First-principles data

## W in place of Ti at the interface of TiN(001) on In0.5Ga0.5As(001), 0.72×10¹⁴ per cm²
r2SCAN results
remark: the Fermi level reaches a band edge; an idealized interface; this method failed its lab check on Si and Ge
ΔSBH for electrons (doped − undoped): -0.05 eV

## Ti3Pt5 contact on Si(100)
r2SCAN results
interfacial energy per unit area (γ_int): 0.60 J m⁻²

## Pca21 PtGeSe(010) on F-43m CdS(100)
r2SCAN+rVV10 with HSE06 band edges results
valence band offset of the film with respect to the substrate: 0.56 eV
conduction band offset of the film with respect to the substrate: -0.65 eV

## K(110) on a BeAl2O4(100) substrate
r2SCAN+rVV10 with HSE06 band edges results
n-type barrier height: 3.66 eV

## film of PtTe2(0001) [P-3m1] on TiO2(101) [I41/amd]
r2SCAN+rVV10 results
remark: this method failed a lab check: work of separation
ideal work of separation: 0.37 J m⁻²

## CuAu(101) on LiNbO3(11−20) (lithium niobate structure)
r2SCAN+rVV10 results
remark: this method failed a lab check: a work of adhesion's change between two substrates
ideal work of separation: 1.16 J m⁻²
min(W_sep, 2γ_metal): 1.16 J m⁻²
θc: 100 °

## amorphous SiO2/largely crystalline HfO2 stack with an Ti–Hg oxide layer, 75% Ti and 25% Hg
r2SCAN with HSE06's opening results
remark: a learned potential made the glass
calculated VBM-to-CBM gap of the slab: 3.644 eV

## film of AlSb(110) [F-43m] on Cu2ZnGeSe4(101) [I-42m]
r2SCAN+rVV10 results
ideal work of separation: 0.88 J m⁻²
shortest distance across the interface: 2.41 Å
dipole-induced potential shift at the interface: -0.33 eV

## film of BAs(110) [F-43m] on GdNbO4(110) [C2/c]
r2SCAN+rVV10 with HSE06 band edges results
remark: 4f levels left out
valence band offset of the film with respect to the substrate: 2.43 eV
conduction band offset of the film with respect to the substrate: -1.00 eV

## film of In(001) [I4/mmm] on HfZrO4(001) [P-1] [baddeleyite (001)]
r2SCAN+rVV10 results
shortest distance across the interface: 2.32 Å
dipole-induced potential shift at the interface: -0.21 eV

## Pnma NiSi(111) on P-3m1 Sb2Te(0001)
r2SCAN+rVV10 results
ideal work of separation: 1.50 J m⁻²
shortest distance across the interface: 2.45 Å
work function difference (film minus the substrate): 0.15 eV

## Fd-3m LaRh2(111) on C2/c Nb2O5(100)
r2SCAN+rVV10 with HSE06 band edges results
remark: this method failed a lab check: a barrier's change between two metals on one substrate
n-type barrier height: 0.26 eV
p-type barrier height: 3.85 eV

## Cr(100) [Im-3m]/YF3(010) [Pnma] stack
r2SCAN+rVV10 with HSE06 band edges results
remark: this method failed a lab check: a barrier's change between two metals on one substrate
n-type barrier height: 2.73 eV
p-type barrier height: 7.59 eV

## Pt(111) on a ReO3(110) substrate
r2SCAN+rVV10 results
interfacial spacing d: 2.09 Å

## NbB2(10-11) [P6/mmm]/CdSe(0001)A [P63mc] stack
r2SCAN+rVV10 with HSE06 band edges results
remark: this method failed a lab check: a barrier's change between two metals on one substrate
n-type barrier height: -0.15 eV
p-type barrier height: 1.60 eV

## Mo on diamond(111)
r2SCAN results
interfacial energy per unit area (γ_int): 3.44 J m⁻²